First-principles data

- elementary step Al(CH3)F2* + * → Al(CH3)F* + F* on Ru(0001): harmonic transition-state theory on RPBE//rev-vdW-DF2 lg(k_fwd/s⁻¹) at 200 °C 3.4, lg(k_fwd/s⁻¹) at 300 °C 5.2, lg(k_fwd/s⁻¹) at 400 °C 6.4, log10 of the reverse rate constant in s⁻¹ at 300 °C, per site at unit coverages 12.4, log10 of the reaction probability per incident gas molecule at 300 °C -7.2
- reaction Al(Me-amd)(CH3)2* → Al(CH3)2* + Me-amd* on Rh(111), Me-amd: N,N'-dimethylacetamidinate: harmonic transition-state theory on optB88-vdW//rev-vdW-DF2 (remark: the same calculation in rev-vdW-DF2 missed its lab check on barriers) lg(k_fwd/s⁻¹) at 200 °C 10.1, lg(k_fwd/s⁻¹) at 300 °C 10.7, lg(k_fwd/s⁻¹) at 400 °C 11.2, log10 of the reverse rate constant in s⁻¹ at 300 °C, per site at unit coverages 9.6, log10 of the reaction probability per incident gas molecule at 300 °C 0.0
- elementary step SiCl(CH3)3* + * → Si(CH3)3* + Cl* on Cu(111): harmonic transition-state theory on rev-vdW-DF2 (remark: this method missed its lab check on barriers) lg(k_fwd/s⁻¹) at 200 °C 1.5, lg(k_fwd/s⁻¹) at 300 °C 3.3, lg(k_fwd/s⁻¹) at 400 °C 4.6, log10 of the reverse rate constant in s⁻¹ at 300 °C, per site at unit coverages 2.6, log10 of the reaction probability per incident gas molecule at 300 °C -8.8
- surface step BH3* + Cl* → BH2* + HCl* on an Mo(110) slab carrying 5.3 preadsorbed Cl atoms per nm², surface cell area 1.12 nm²: harmonic transition-state theory on optB88-vdW//rev-vdW-DF2 (remark: the same calculation in rev-vdW-DF2 missed its lab check on clean surfaces' barriers; the layer rearranges into a higher form than its reference, and a lower one may exist) lg(kf/s⁻¹) at 200 °C, site-normalised, unit coverages -7.6, lg(kf/s⁻¹) at 300 °C, site-normalised, unit coverages -3.7, lg(kf/s⁻¹) at 400 °C, site-normalised, unit coverages -1.0
- the reaction SiH3F* → SiH3* + F* on W(110): harmonic transition-state theory on RPBE//rev-vdW-DF2 (remark: it probably has a faster way to split) lg(k_fwd/s⁻¹) at 200 °C 5.1, lg(k_fwd/s⁻¹) at 300 °C 6.4, lg(k_fwd/s⁻¹) at 400 °C 7.4, log10 of the reverse rate constant in s⁻¹ at 300 °C, per site at unit coverages 9.9, log10 of the reaction probability per incident gas molecule at 300 °C 0.0
- reaction Ti(N(CH3)2)2(NH2)Cl* → Ti(N(CH3)2)2(HCl)(NH)* on N/Ti-terminated TiN(100): harmonic transition-state theory on optB88-vdW//rev-vdW-DF2 (remark: the same calculation in rev-vdW-DF2 missed its lab check on barriers) lg(k_fwd/s⁻¹) at 200 °C -10.0, lg(k_fwd/s⁻¹) at 300 °C -5.5, lg(k_fwd/s⁻¹) at 400 °C -2.3, log10 kb(300 °C) in s⁻¹, backward reaction 12.9
- conversion of adsorbed SiH4 and adsorbed chlorine into adsorbed SiH3 and adsorbed HCl on Ni/Si-terminated NiSi(111): harmonic transition-state theory on optB88-vdW//rev-vdW-DF2 (remark: the same calculation in rev-vdW-DF2 missed its lab check on barriers; DFT didn't follow the whole path) lg(kf/s⁻¹) at 200 °C, site-normalised, unit coverages -3.6, lg(kf/s⁻¹) at 300 °C, site-normalised, unit coverages -1.1, lg(kf/s⁻¹) at 400 °C, site-normalised, unit coverages 0.7, log10 of the reverse rate constant in s⁻¹ at 300 °C, per site at unit coverages 5.2
- reaction Ir(cod)* → Ir* + cod* on Ir(111), cod: 1,5-cyclooctadiene: harmonic transition-state theory on rev-vdW-DF2 (remark: this method missed its lab check on barriers; only an estimate, as no saddle converged) lg(k_fwd/s⁻¹) at 200 °C -13.4, lg(k_fwd/s⁻¹) at 300 °C -8.6, lg(k_fwd/s⁻¹) at 400 °C -5.2, log10 of the reverse rate constant in s⁻¹ at 300 °C, per site at unit coverages 4.1
- the reaction SiI3OC(CH3)(CHC(CH3)(O))* → acac* + SiI3* on Ru/Si-terminated CsCl-type RuSi(110), acac: acetylacetonate: harmonic transition-state theory on optB88-vdW//rev-vdW-DF2 (remark: the same calculation in rev-vdW-DF2 missed its lab check on barriers; a lower, chelated state may have been missed; it probably has a faster way to split; only an estimate, as no saddle converged) lg(k_fwd/s⁻¹) at 200 °C 5.2, lg(k_fwd/s⁻¹) at 300 °C 6.4, lg(k_fwd/s⁻¹) at 400 °C 7.3
- the reaction IrF5* → IrF4* + F* on Al/Ir-terminated IrAl(110): harmonic transition-state theory on RPBE//rev-vdW-DF2 lg(k_fwd/s⁻¹) at 200 °C 9.7, lg(k_fwd/s⁻¹) at 300 °C 10.3, lg(k_fwd/s⁻¹) at 400 °C 10.7, log10 of the reverse rate constant in s⁻¹ at 300 °C, per site at unit coverages 0.0
- reaction of CoCl* with H* forming Co* and HCl* on Co(0001): harmonic transition-state theory on r2SCAN+rVV10//rev-vdW-DF2 (remark: the same calculation in rev-vdW-DF2 missed its lab check on barriers; probably too high; no saddle, and the path may rise further) lg(kf/s⁻¹) at 200 °C, site-normalised, unit coverages -7.0, lg(kf/s⁻¹) at 300 °C, site-normalised, unit coverages -3.1, lg(kf/s⁻¹) at 400 °C, site-normalised, unit coverages -0.4, log10 of the reverse rate constant in s⁻¹ at 300 °C, per site at unit coverages 12.4
- the reaction MoOI4* → MoI4* + O* on Si-terminated tetragonal MoSi2(112): harmonic transition-state theory on r2SCAN+rVV10//rev-vdW-DF2 (remark: the same calculation in rev-vdW-DF2 missed its lab check on barriers; the surface itself rearranges; an earlier saddle may be higher) lg(k_fwd/s⁻¹) at 200 °C 8.7, lg(k_fwd/s⁻¹) at 300 °C 9.3, lg(k_fwd/s⁻¹) at 400 °C 9.7
- reaction NiO(Cp)* → Ni(Cp)* + O* on Ni(111): harmonic transition-state theory on rev-vdW-DF2 (remark: this method missed its lab check on barriers) lg(k_fwd/s⁻¹) at 200 °C 9.6, lg(k_fwd/s⁻¹) at 300 °C 10.3, lg(k_fwd/s⁻¹) at 400 °C 10.8, log10 of the reverse rate constant in s⁻¹ at 300 °C, per site at unit coverages 9.4
- reaction Rh(CH3NC(CH2)NCH3)* → Rh* + CH3NC(CH2)NCH3* on Si-terminated MnP-type RhSi(011) (axes b < a < c): harmonic transition-state theory on optB88-vdW//rev-vdW-DF2 (remark: the same calculation in rev-vdW-DF2 missed its lab check on barriers; no saddle was found on the path) lg(k_fwd/s⁻¹) at 200 °C 2.7, lg(k_fwd/s⁻¹) at 300 °C 4.8, lg(k_fwd/s⁻¹) at 400 °C 6.3, log10 of the reverse rate constant in s⁻¹ at 300 °C, per site at unit coverages 10.4
- the reaction Si2H6* → SiH3SiH2* + H* on Si-terminated C54-TiSi2(111) precovered with 10.3 Cl per nm², 1.36 nm² cell: harmonic transition-state theory on rev-vdW-DF2 (remark: this method missed its lab check on clean surfaces' barriers; the surface itself rearranges; the layer rearranges into a lower form than its reference; an adsorbed state may be short-lived; it may split as it lands; the layer has a lower arrangement that the search missed; the barrier may be too high, as the path starts above the reactants' lowest state; counts from the reactant's rearranged layer; the top may be too high, as its layer is in a higher form than the reactant's; may include a further rebuilding of the surface) lg(k_fwd/s⁻¹) at 200 °C -3.9, lg(k_fwd/s⁻¹) at 300 °C -1.2, lg(k_fwd/s⁻¹) at 400 °C 0.7
- SiH2Cl2* → SiH2Cl* + Cl* on Co/Si-terminated CoSi(100): harmonic transition-state theory on optB88-vdW//rev-vdW-DF2 (remark: the same calculation in rev-vdW-DF2 missed its lab check on barriers; it probably has a faster way to split) lg(k_fwd/s⁻¹) at 200 °C 8.7, lg(k_fwd/s⁻¹) at 300 °C 9.4, lg(k_fwd/s⁻¹) at 400 °C 10.0, log10 of the reverse rate constant in s⁻¹ at 300 °C, per site at unit coverages 8.8, log10 of the reaction probability per incident gas molecule at 300 °C 0.0